Calculated properties

LaHgI5 (C2/m); DFT (r2SCAN); average electron effective mass: 1.07 m₀
Zn2GaPS2 (Imm2); r²SCAN+rVV10; average electron effective mass: 0.19 m₀
LaSI (R-3m); DFT (r2SCAN); average electron effective mass: 1.41 m₀
Ba6CdSn3Nb2O18 (I4mm); r²SCAN, without spin-orbit coupling; average electron effective mass: 0.49 m₀
gold(I) iodide (Cmme); r²SCAN+rVV10; average electron effective mass: 0.45 m₀
ScRhTe (F-43m); DFT (r2SCAN); average electron effective mass: 0.57 m₀
perovskite InCrO3; r²SCAN+U; average electron effective mass: 0.36 m₀
anatase titanium dioxide; DFT (r2SCAN); average electron effective mass: 0.66 m₀ [observed: electron mass 1 m_e (anatase, approximate)]